DFT results

In substituting for Cu at the (211) twin boundary in θ-CuAl2 (one solute atom per 0.74 nm²) was studied in r2SCAN (remark: not checked against measurements; a lower, rearranged form isn't counted), where its energy of the solute at its most stable segregation site minus that on a substitutional site in bulk CuAl2 equals -0.41 eV.